First-principles data

HfSn3S6Se2 (space group Pm, monoclinic), neutral Se vacancy (VSe) (site 2 of 2), 24-atom cell | HSE06+D3(BJ) (remark: doubtful) | total magnetic moment per cell: 0.500 μ_B | max. atomic spin moment m_s: 0.047 μ_B
Fe2AlGe (space group Fm-3m, cubic), Si on the Ge site (SiGe), 1 in 8 | r²SCAN (remark: doubtful) | total magnetic moment per cell: 2.347 μ_B